crystal	case	theory	remark	result
InGaZnO4 quenched into the amorphous state at 270 K ps⁻¹	Ga atom (bonded to 4 O; 3.81 Å from the defect) at interstitial H (charge +1; as a hydroxyl; nearest metals Zn at 2.3 Å, Zn at 2.4 Å, Ga at 2.5 Å, Ga at 2.8 Å and In at 3.2 Å)	r2SCAN	such values missed their lab check; a learned potential made the glass	C_Q(⁷¹Ga) -8.9 MHz; electric field gradient asymmetry parameter 0.27
amorphous In-Ga-Zn-O (In:Ga:Zn = 1:3:2)	Ga atom (bonded to 4 O; 3.76 Å from the defect) at interstitial H (charge -1; as a hydroxyl; nearest metals Ga at 2.4 Å, Zn at 2.7 Å, Ga at 2.9 Å, In at 3.1 Å and In at 3.2 Å)	HSE06 on r²SCAN geometries	such values missed their lab check; a learned potential made the glass; metals trap two of the electrons, and in HSE06 such forms are almost never as stable as charge +1; includes a lasting rearrangement of the glass	C_Q(⁷¹Ga) -13.7 MHz